Computed values

Within r2SCAN on HSE06 geometries, Zr-site Ta adjacent to Zr-site La in monoclinic ZrO2 (space group P2_1/c, monoclinic) (charge -1, spin 1/2, about C1 symmetry, nucleus: Zr with 7 O at 2.02 to 2.29 Å, 3.96 Å from the atom with the most spin) (remark: hardly checked against measurements for such a metal; the isotropic part lacks core polarization; in a test radical the isotropic part was over 25% off the all-electron value) is found to have an axial ⁹¹Zr hyperfine coupling b (A∥ = a + 2b) of 1.14 MHz. Within harmonic transition-state theory on r2SCAN+rVV10//rev-vdW-DF2, the reaction SiH4* → SiH3* + H* on Si-terminated C54-TiSi2(111) precovered with 10.3 Cl per nm² (1.36 nm² cell) (remark: the same calculation in rev-vdW-DF2 missed its lab check on clean surfaces' barriers; the surface itself rearranges; the layer rearranges into a lower form than its reference; the layer has a lower arrangement that the search missed; counts from the reactant's rearranged layer; the top may be too high, as its layer is in a higher form than the reactant's; may include a further rebuilding of the surface) is found to have a log10 of the forward rate constant in s⁻¹ (200 °C) of 1.0. F on O's site next to Ti on Hf's site in HfSiO4 (space group I41/amd) (charge 0, spin 1/2, about Cs symmetry, nucleus: F with 1 Si at 1.65 Å and 1 Hf at 2.23 Å, part of the defect, 2.77 Å from the atom with the most spin) was studied in r2SCAN on HSE06 geometries, where its net spin on the atom (in its Voronoi cell) equals 0.019 electrons. The band of the rock of CH3 bonded to Si (the highest in wavenumber of 3 such; 3 modes per cell) at the reacting site before the step O-SiMe3* + HfCl4 → O-HfCl3* + SiMe3Cl (earlier: SiMe3(NMe2) binds at O-H and loses NMe2 as HNMe2) on hydroxylated (101) face of α-cristobalite SiO2 with 4.9 OH nm⁻² present as single silanols (slab model with a cell area of 1.6 nm²) was studied in rev-vdW-DF2 (remark: not checked against measurements), where its infrared intensity (per cell, field normal to the surface) equals 24 km/mol. the reaction SiH2Cl2* → SiH2Cl* + Cl* on Si-terminated TaSi2(10-12) precovered with 9.2 Cl per nm² (1.53 nm² cell) was studied in optB88-vdW//rev-vdW-DF2 (remark: not checked against measurements; the surface itself rearranges; the layer rearranges into a lower form than its reference; it may split as it lands; the layer rearranges into a higher form than its reference, and a lower one may exist; an adsorbed state may be short-lived; the layer has a lower arrangement that the search missed; may include a further rebuilding of the surface; the layer is metastable), where its reaction energy (each species adsorbed separately) equals 1.25 eV. Within LAK on r2SCAN geometries, an O atom (neighbours Ga at 1.83 Å (which has 4 O), Ga at 1.92 Å (4 O), Ga at 1.96 Å (5 O), Zn at 2.39 Å (5 O); 3.71 Å from the defect) at an O vacancy (charge +2; the missing O was bonded to 3 Ga; nearest metals Ga at 1.9 Å, Ga at 2.6 Å, Ga at 2.8 Å, Ga at 3.0 Å and Ga at 3.0 Å) in amorphous Ga-Zn mixed oxide with a molar Ga-to-Zn ratio of 5:1 (remark: such values missed their lab check; a learned potential made the glass; includes a lasting rearrangement of the glass; the sign means little, as η is near 1) is found to have a quadrupole coupling C_Q of ¹⁷O of -3.13 MHz and a field-gradient asymmetry η of 0.98. Within r2SCAN, O-site N adjacent to O-site N in orthorhombic HfO2 (space group Pca2_1, orthorhombic) (global-minimum configuration found for each charge state) (remark: the spin is unsure; not checked against measurements) is found to have a lowest principal value of the elastic dipole (positive if it expands the crystal) (charge +2, Fermi level at the valence band top) of 4.5 eV, a middle principal value of the elastic dipole (positive if it expands the crystal) (charge +2, Fermi level at the valence band top) of 8.9 eV and a highest principal value of the elastic dipole (positive if it expands the crystal) (charge +2, Fermi level at the valence band top) of 16.9 eV. An O atom (bonded to 2 In and 1 Ga at 1.93 to 2.15 Å) in amorphous In-Ga mixed oxide with a molar In-to-Ga ratio of 2:1 (defect-free, melt-quenched sample 8) was studied in r2SCAN (remark: such values missed their lab check; a learned potential made the glass), where its quadrupole coupling C_Q of ¹⁷O equals 3.77 MHz and its field-gradient asymmetry η equals 0.58.